compound, symmetry, system, method, remark, dissolution energy neglecting zero-point vibrations [eV], dissolution energy with r2SCAN zero-point correction [eV]
IrSi, "Pnma, orthorhombic", "V_Ir–N complex, N coordinated by 3 Si and 1 Ir, vacancy formation energy included, N referenced to N2 gas and removed Ir to elemental Ir", RPBE on rescaled r2SCAN geometries, not checked against measurements, 2.18, 2.22